Computed values

Crystal; Symmetry; System; experimental value; Method; Remark; Surface energy [J/m2]
α-quartz SiO2; P3221; (0001) surface, 5.5 Å film; SiO2 (quartz, P3121): mean surface energy 0.78 J/m² (powder); LAK; doubtful: it includes the strain energy of another functional's geometry; 2.49
chalcopyrite CuGaSe2; I-42d; (110) surface, 8.1 Å film; -; PBE; -; 0.33